SiC in F-43m, substitutional P on the Si sublattice at an anti-phase boundary on (110), after a lateral shift from the ideal structure, charge state +1 / PBEsol on r2SCAN geometries (remark: not checked against measurements; the reference site may not be converged) / E$_{seg}$ at the site nearest the fault plane, negative for binding -0.682 eV
amorphous InGaZnO4 (cooled at 3 K/ps), O atom (bonded to 1 In, 2 Ga and 1 Zn; 3.12 Å from the defect) at an O vacancy (charge +2; the missing O was bonded to 3 In; nearest metals In at 2.3 Å, In at 2.6 Å, In at 2.7 Å, Ga at 2.8 Å and Ga at 3.1 Å) / DFT (r2SCAN) (remark: not checked against measurements; a learned potential made the glass; without the cell's charged background, about 0.2 eV higher per unit of positive charge; with the core hole its sign may differ) / O 1s binding energy shift in the initial-state approximation, relative to the O mean in the pristine film 0.35 eV / initial-state O 1s core-level binding energy shift relative to the same atom in the defect-free structure 0.36 eV